crystal  symmetry  theory  result
O2SrZr  R3m  MACE-MPA-0 (machine-learned potential)  shear modulus (Hill average) 31.58 GPa; Young's modulus (Hill average) 85.47 GPa; elastic constant C11 155.5 GPa; elastic constant C12 97.94 GPa; elastic constant C13 44.73 GPa; elastic constant C33 188.7 GPa
BCu2GaSe4  I-4  MACE-MPA-0 (machine-learned potential)  shear modulus (Hill average) 29.01 GPa; Young's modulus (Hill average) 76.38 GPa; elastic constant C11 94.15 GPa; elastic constant C12 55.89 GPa; elastic constant C13 57.34 GPa; elastic constant C33 94.27 GPa
NiPdSi2  Pmn2_1  DFT (PBEsol)  shear modulus (Hill average) 73.32 GPa; Young's modulus (Hill average) 193.2 GPa
SiGe7  P-43m  DFT-LDA  shear modulus (Hill average) 56.34 GPa; Young's modulus (Hill average) 135.5 GPa; energy of mixing from Si and Ge in the Fd-3m structure 6.034 meV/atom; Poisson's ratio (Hill average) 0.203; Vickers hardness (empirical estimate) 8.507 GPa; longitudinal speed of sound in a polycrystal 5.402 km/s
GaLiSe2  R3m  PET-OMAD-S+D3(BJ) (machine-learned potential)  shear modulus (Hill average) 14.85 GPa; Young's modulus (Hill average) 39.62 GPa; elastic constant C11 73.83 GPa; elastic constant C12 38.18 GPa; elastic constant C13 21.64 GPa; elastic constant C33 56.43 GPa
ordered Ga0.75Al0.25N  C2/m  SevenNet-l3i5 (machine-learned potential)  shear modulus (Hill average) 95.59 GPa; Young's modulus (Hill average) 250.8 GPa; Poisson's ratio (Hill average) 0.312; longitudinal speed of sound in a polycrystal 7.376 km/s; transverse speed of sound in a polycrystal 3.856 km/s; elastic Debye temperature 607.8 K
LiMgMn3NaO8  R3m  PET-OMat-S (machine-learned potential)  shear modulus (Hill average) 50.53 GPa; Young's modulus (Hill average) 128.8 GPa; highest zone-centre vibration of the computed cell 650.5 cm⁻¹; energy of mixing from Li2MgMn3O8 and Na2MgMn3O8 in the R-3m structure 5.389 meV/atom; Poisson's ratio (Hill average) 0.275; longitudinal speed of sound in a polycrystal 6.590 km/s
Ni5Pd2  C2/m  PET-OMat-S (machine-learned potential)  shear modulus (Hill average) 70.59 GPa; Young's modulus (Hill average) 188.3 GPa; Poisson's ratio (Hill average) 0.334; longitudinal speed of sound in a polycrystal 5.359 km/s; transverse speed of sound in a polycrystal 2.675 km/s; elastic Debye temperature 388.4 K
Br6GeZn  R3  PBE+D3(BJ)  shear modulus (Hill average) 9.04 GPa; Young's modulus (Hill average) 22.96 GPa; elastic constant C11 45.12 GPa; elastic constant C12 17.65 GPa; elastic constant C13 4.14 GPa
ordered Hf0.5Ti0.5Se2  Pc  MACE-MPA-0 (machine-learned potential)  shear modulus (Hill average) 25.22 GPa; Young's modulus (Hill average) 63.83 GPa; Poisson's ratio (Hill average) 0.265; longitudinal speed of sound in a polycrystal 3.388 km/s; transverse speed of sound in a polycrystal 1.915 km/s; elastic Debye temperature 226.9 K
GeHfIn4O14Si2  Cm  MACE-MPA-0+D3(BJ) (machine-learned potential)  shear modulus (Hill average) 45.58 GPa; Young's modulus (Hill average) 120.4 GPa; highest zone-centre vibration of the computed cell 1008 cm⁻¹; energy of mixing from In2GeSiO7 and In2HfSiO7 in the Cm structure 10.72 meV/atom; Poisson's ratio (Hill average) 0.321; longitudinal speed of sound in a polycrystal 5.518 km/s
PdRuSi4  R-3m  PET-OMat-S (machine-learned potential)  shear modulus (Hill average) 17.39 GPa; Young's modulus (Hill average) 50.19 GPa; elastic constant C11 168.1 GPa; elastic constant C12 136.5 GPa; elastic constant C13 132.4 GPa; elastic constant C33 179.5 GPa